{"compound": "α-cristobalite SiO2(101) with 4.9 single silanols per nm²", "system": "band of the Si-O stretch of OH bonded to Si (mixed with the bend of OH bonded to Si; motion of the slab's own bonds; 5 modes per cell) at the reacting site before the step O-H* + Si(nPr)Cl3 → O-Si(nPr)Cl2* + HCl, 1.6 nm² cell", "method": "rev-vdW-DF2", "average length of the bonds undergoing the stretching vibration [Å]": 1.644}